Computed values

| Compound | Space group | System | Theory | Bulk modulus [GPa] |
|---|---|---|---|---|
| La2Pa2TiN5 | Immm | - | r²SCAN | 140 |
| Zr6Pb3C4 | P-6m2 | - | GGA-PBEsol | 116 |
| rock salt CeC | - | - | r²SCAN | 122 |
| SrCa2GeS4 | Cm | - | r²SCAN | 49 |
| K3Sc4Te8 | P63/mmc | - | r²SCAN+rVV10 | 30 |
| Ga2Ti4O9 | C2/c | - | r²SCAN | 139 |
| AcCo2Al9 | P6/mmm | - | r²SCAN | 99 |
| AgF2 | Cmc2_1 | - | r²SCAN | 15 |
| Tl2Se | P6_3/mmc | - | r²SCAN+rVV10 | 16 |
| Rb3Ba10Cu2Nb15O50 | P2/m | - | r²SCAN | 98 |
| In4Ga3O9(AsO4) | R-3 | - | r²SCAN+rVV10 | 126 |
| Ti2W2N5 | P-3m1 | - | r²SCAN | 135 |
| Na2CaP2O7 | P-1 | - | r²SCAN | 50 |
| ordered TiGe0.5Si1.5 | Amm2 | - | r²SCAN | 130 |
| AlIr2O6 | Pbcn | - | r²SCAN | 243 |
| Bi14SnTcAs8S12 | P3m1 | - | r²SCAN | 28 |
| Zr3WRe5 | Cmcm | - | r²SCAN | 260 |
| TiCuAg2 | P4/nmm | - | r²SCAN | 116 |
| CeSi2 | I41/amd | no spin | r²SCAN | 98 |
| V5S8 | C2/m | - | r²SCAN | 71 |
| Ta2Si2N5 | P63/mmc | - | r²SCAN | 118 |
| Na2Si6O13 | Aea2 | - | r²SCAN | 47 |
| LaNb3O9 | Pna2_1 | - | r²SCAN | 169 |
| Ti25WO53 | C2 | - | r²SCAN+U | 195 |
| CdPd2Te6 | R-3 | - | r²SCAN+rVV10 | 57 |
| Pb3SnO6 | R3 | - | r²SCAN | 112 |
| CaV2O5 | Pmmn | - | r²SCAN | 80 |
| Ti4Ir2N3 | P-3m1 | - | r²SCAN | 272 |
| YGe | I4_1/amd | - | r²SCAN | 83 |
| CrZr2VN4 | R-3m | - | r²SCAN | 245 |
| CrTiSbO6 | Cmm2 | - | r²SCAN+U | 225 |
| Sc2Ni2In | P4/mbm | - | r²SCAN | 107 |